DFT results

amorphous indium gallium zinc oxide with an atomic ratio of In:Ga:Zn = 2:1:1, Ga atom (bonded to 4 O; 2.52 Å from the defect) at an O vacancy holding one H (charge +1; as H on metal; the missing O was bonded to 2 In, 1 Ga and 1 Zn; nearest metals In at 2.1 Å, Zn at 2.2 Å, In at 2.2 Å, Ga at 2.5 Å and Zn at 3.0 Å) by r2SCAN (remark: not checked against measurements; a learned potential made the glass; without the cell's charged background, about 0.2 eV higher per unit of positive charge; with the core hole its sign may differ) => initial-state Ga 1s binding-energy shift (relative to its element's mean in the defect-free film) 0.63 eV, initial-state Ga 1s binding-energy shift (relative to the same atom without the defect) 0.30 eV
an isolated pair of neutral Ga and Tl atoms, lowest electronic state found, classical scattering by the repulsive part of the potential, Ga striking Tl at rest, by laboratory energy by scalar-relativistic r2SCAN (remark: not checked against measurements) => nuclear stopping cross section (at 134 eV) 246 eV Å², nuclear stopping cross section (at 402 eV) 481 eV Å², nuclear stopping cross section (at 1341 eV) 902 eV Å², nuclear stopping cross section (at 4023 eV) 1500 eV Å²
zinc blende Al₀.₇₅Sc₀.₂₅N doped with 2.08% In on the cation sites, stress-free, Al₃₅Sc₁₂InN₄₈ SQS supercell, one configuration by r2SCAN+rVV10 => volume per cation site 22.82 Å³
gaseous AuMe(PH3), name: methyl(phosphine)gold by B2GP-PLYP-D3(BJ)//ωB97X-D3(BJ) (remark: not checked against measurements) => vertical ionization energy 8.78 eV, adiabatic ionization energy 8.41 eV
isolated neutral N–Ir atom pair, lowest-lying state found, central collision (b = 0), energy in the centre-of-mass frame by scalar-relativistic MP2 (remark: not checked against measurements) => distance of closest approach (at 300 eV) 0.665 Å, distance of closest approach (at 1000 eV) 0.4664 Å, distance of closest approach (at 3000 eV) 0.3146 Å
amorphous indium gallium zinc oxide with an atomic ratio of In:Ga:Zn = 4:1:1, O atom (bonded to 2 In and 1 Ga; 1.56 Å from the defect) at interstitial H (charge -1; as a hydroxyl; nearest metals In at 2.4 Å, In at 2.4 Å, In at 2.5 Å, In at 2.9 Å and Ga at 3.0 Å) by LAK on r2SCAN geometries (remark: such values missed their lab check; a learned potential made the glass; metals trap two of the electrons, and in HSE06 such forms are almost never as stable as charge +1; includes a lasting rearrangement of the glass) => quadrupole coupling C_Q of ¹⁷O 3.79 MHz
Rh (space group Fm-3m), jump of one solute Si atom into a neighboring Rh vacancy, 2.69 Å jump with fractional vector 0, 0.5, 0.5 by r2SCAN + a wind-force scattering model (remark: this method missed its lab check; its sign is often wrong in transition metals) => electron-wind coefficient K, the wind's effective charge times the resistivity (negative if pushed along the electron flow) (current along the jump) 69 μΩ cm
a-In-Ga-O (cation ratio In:Ga = 2:1), In atom (neighbours O at 2.15, 2.21, 2.24, 2.34, 2.35 and 2.57 Å; H at 1.81 Å; nearest metal In at 2.89 Å; 1.81 Å from the defect) at interstitial H (charge -1; as H on metal; nearest metals In at 1.8 Å, In at 2.2 Å, In at 2.5 Å, In at 3.0 Å and In at 3.2 Å) by r2SCAN (remark: not checked against measurements; a learned potential made the glass; usually not the lowest form at this charge; includes a lasting rearrangement of the glass; without the cell's charged background, about 0.2 eV higher per unit of positive charge; with the core hole its sign may differ) => initial-state In 1s binding-energy shift (relative to its element's mean in the defect-free film) 0.37 eV, initial-state In 1s binding-energy shift (relative to the same atom without the defect) 0.16 eV
the gas-phase dissociative electron attachment e⁻ + BH(OMe) → B(OMe) + H⁻ by r2SCAN-D4//ωB97X-D3(BJ) (remark: not checked against measurements) => thermochemical threshold energy at 0 K 1.95 eV
polar orthorhombic (Pca21) ZrO2 with Ce on 18.8% of the cation sites, stress-free, one quasi-random Zr26Ce6O64 cell, single domain, axis 1 the long one and 3 along the polarization as counted from fluorite by r2SCAN (remark: not checked against measurements) => piezoelectric constant e33 -1.34 C/m², piezoelectric constant e31 -1.37 C/m², piezoelectric constant e32 -1.62 C/m², piezoelectric constant e15 -0.16 C/m², piezoelectric constant e24 0.76 C/m²
gaseous AsH2Me, name: methylarsine by ωB97M-V//ωB97X-D3(BJ) => vertical ionization energy 9.60 eV, adiabatic ionization energy 8.96 eV
diamond cubic Si (space group Fd-3m), Cr on Si's site, charge -1, spin 3/2, about C3v symmetry, nucleus: Cr with 4 Si at 2.43 Å, part of the defect and with the most spin by DD-PBE0 on HSE06 geometries (remark: transition-metal guests' couplings missed their lab check; the orbital term is left out, and may be large) => isotropic ⁵³Cr hyperfine coupling a 7.90 MHz, axial ⁵³Cr hyperfine coupling b (A∥ = a + 2b) -3.18 MHz
a free-standing (001) film of 4 cation layers cut from tetragonal (P42/nmc) Hf0.5Zr0.5O2, indexed on a 3.6 × 3.6 × 5.2 Å cell, Hf and Zr in alternate planes, with 2 H2O taken up on each face per 26 Å² cell by r2SCAN+rVV10 (remark: not checked against measurements; it may have no barrier to the lower form; only metastable) => energy relative to the bulk monoclinic (P21/c) phase and free H2O at 0 K 92.3 meV per cation, energy above the lowest structure found for this film 73 meV per cation
gas-phase ligand-exchange reaction Ir(CH₂CHCH₂)(CO)₃ + Si₂H₆ → IrH(CO)₃ + CH₂CHCH₂SiH₂SiH₃ by ωB97X-D3(BJ) => Ir-C distance (reacting bond in the first reactant) 2.13 Å, Ir-C Mayer bond order (reacting bond in the first reactant) 1.79, Hirshfeld charge on the Ir in the first reactant 0.07 e, Si-H distance (reacting bond in the second reactant) 1.49 Å, Si-H Mayer bond order (reacting bond in the second reactant) 0.95, Hirshfeld charge on the Si at the reaction site in the second reactant 0.2 e
gaseous VO(NH2)2, name: diamidooxovanadium by binary-encounter-Bethe (BEB) theory on Hartree-Fock orbitals with an ωB97M-V threshold (remark: not checked against measurements; its ionization threshold is unsure; Hartree-Fock's electronic state may differ from DFT's) => electron-impact ionization rate coefficient (Maxwellian electrons, kT = 2 eV) 2.6e-16 m³/s, electron-impact ionization rate coefficient (Maxwellian electrons, kT = 3 eV) 1.9e-15 m³/s, electron-impact ionization rate coefficient (Maxwellian electrons, kT = 5 eV) 1.2e-14 m³/s, electron-impact ionization rate coefficient (Maxwellian electrons, kT = 10 eV) 6.2e-14 m³/s
rutile TiO2, (100) film strained 25% of the way to the lattice of RuO2, space group Pnnm, the ideal rutile cell's axes by r2SCAN+rVV10 (remark: this method missed its lab check; functionals disagree on whether it's polar; its symmetry isn't settled; r2SCAN+rVV10 missed a lab check of how strain shifts anatase's soft mode; undoped rutile TiO2 comes out much too soft) => soft-mode frequency along a 93 cm-1, soft-mode frequency along b 97 cm-1, soft-mode frequency along c 60 cm-1, soft-mode share of the ionic permittivity along a 0.99, soft-mode share of the ionic permittivity along b 0.99, soft-mode share of the ionic permittivity along c 1
0°-aligned BN bilayer undergoing interlayer slip from Ab-Bc to Ab-Ca stacking, at 1 GPa vertical pressure, sites listed from the bottom up, capitals for anions by LDA (remark: not checked against measurements) => 2D elastic constant C11 of one layer 299.1 N/m, 2D elastic constant C12 of one layer 70.7 N/m
low-density amorphous InGaZnO₄ (5.53 g/cm³), Zn atom (bonded to 4 O at 1.94 to 2.04 Å) (the 3rd highest in coupling of 3 such), melt-quench model no. 1, without defects by LAK on r2SCAN geometries (remark: such values missed their lab check; a learned potential made the glass) => quadrupole coupling C_Q of ⁶⁷Zn -23.9 MHz
gas-phase ligand-exchange reaction In(CH₃)₃ + SiH₂I₂ → In(CH₃)₂I + SiH₂ICH₃ by r2SCAN-D4//ωB97X-D3(BJ) (remark: not checked against measurements) => reaction enthalpy at 298 K -117.6 kJ/mol
a stack of SiO2 on the polar faces of 4H-SiC (model 2), interface 1, the Si face, (0001), of 4H-SiC against SiO2 by HISS (remark: one small model of the interface; the same calculation in HSE06 missed its lab check) => valence band offset (VBM of 4H-SiC less that of amorphous SiO2) 2.60 eV, conduction band offset (CBM of amorphous SiO2 less that of 4H-SiC) 2.27 eV
gas-phase abstraction from GeCl₄ by SiCl₃ to form GeCl₃ and SiCl₄ by CCSD(T)//ωB97X-D3(BJ) (remark: the same calculation in ωB97M-V missed its lab check on activation energies; its basis overbinds saddles with such heavy atoms, so the barrier is probably too low) => activation enthalpy at 298 K (from separated reactants, doublet path) 33.6 kJ/mol
amorphous WO3 with 4.1 OH per nm² (a model of tungsten's native oxide), reaction [C2H3O2]* + Ru(tmm)(CO)3 → [C2H3O2]Ru(tmm)(CO)2* + CO (Ru(tmm)(CO)3 = tricarbonyl(trimethylenemethane)ruthenium) at a full inhibitor layer of acetic acid (bound by AcOH + OH* → C2H3O2* + H2O; 3.4 per nm²), 1.46 nm² cell by optB88-vdW//r2SCAN+rVV10 (remark: not checked against measurements; one patch of a glass that a learned potential made) => reaction energy (from the separated reactants to the adsorbed products) 0.58 eV, reaction energy (from the separated reactants to the separated products) 0.77 eV
cyclo[C(C)CHCHCHCH]_ads → cyclo[C(C)CCHCHCH]_ads + H_ads at the iridium (111) surface by harmonic transition-state theory on rev-vdW-DF2 (remark: this method missed its lab check on barriers) => log10 of the forward rate constant in s⁻¹ (200 °C) 4.6, log10 of the forward rate constant in s⁻¹ (300 °C) 6.3, log10 of the forward rate constant in s⁻¹ (400 °C) 7.4, log10 of the backward rate constant in s⁻¹ (300 °C, per site at unit coverages) 7.4
surface formed by adsorbing 3.1 HF per nm² on fluorinated rutile SnO₂(110) with terminal and bridging F coverages of 4.7 and 4.7 nm⁻², respectively, reaction HF(g) → HF(surface, split or whole), simulation cell with a 1.29 nm² cross-section parallel to the surface by rev-vdW-DF2//r2SCAN+rVV10 (remark: not checked against measurements; a rebuilt layer, which a real surface needn't reach; sensitive to the slab's thickness) => mean reaction energy (from zero up to this coverage) -0.48 eV, mean reaction energy (from 1.6 per nm² up to this coverage) -0.61 eV